Computed values

Calculations on the CTB on (111) in cubic boron monoarsenide in F-43m (rotation twin, +2% biaxial in-plane strain (tension positive)) with PBEsol on r2SCAN geometries yield a step in an electron's potential energy across the fault (going towards the cation face) of -0.036 eV.

With PBEsol on r2SCAN geometries, we obtain for the intrinsic stacking fault on (111) in GaAs in F-43m (under 2% tensile biaxial strain in the plane) a step in an electron's potential energy across the fault (going towards the cation face) of 0.007 eV.

Calculations on the CTB on (111) in cubic indium monophosphide in F-43m (rotational twin, ε_zz = +3% (z normal to the twin plane), with the work term at that fixed stress included) with HSE06 on r2SCAN geometries yield a step in an electron's potential energy across the fault (going towards the cation face) of 0.014 eV.

Calculations on the intrinsic-type stacking fault on the (111) plane of cubic aluminium nitride in F-43m with LDA on r2SCAN geometries yield a step in an electron's potential energy across the fault (going towards the cation face) of 0.485 eV.

With PBEsol on r2SCAN geometries, we obtain for the CTB on (111) in cubic gallium monophosphide in F-43m (ortho-twin, ε_⊥ = −3%, work term at constant σ_⊥ included) a step in an electron's potential energy across the fault (going towards the cation face) of -0.008 eV.

Calculations on the I1-type BSF on (0001) in hexagonal zinc monoxide in P63mc (2% in-plane biaxial compression) with PBEsol on r2SCAN geometries yield a step in an electron's potential energy across the fault (going towards the cation face) of -0.048 eV.

Calculations on the intrinsic-type stacking fault on the (111) plane of cubic cadmium(II) telluride in F-43m (compressed by 3% perpendicular to the plane, with the work term for that constant stress included) with PBEsol on r2SCAN geometries yield a step in an electron's potential energy across the fault (going towards the cation face) of 0.013 eV.

With PBEsol on r2SCAN geometries, we obtain for the extrinsic-type stacking fault on the (111) plane of cubic indium monoarsenide in F-43m a step in an electron's potential energy across the fault (going towards the cation face) of 0.018 eV.

Calculations on the intrinsic stacking fault on (111) in ZnTe in F-43m (under 3% compressive strain along the plane's normal, counting the work against that constant stress) with LDA on r2SCAN geometries yield a step in an electron's potential energy across the fault (going towards the cation face) of -0.036 eV.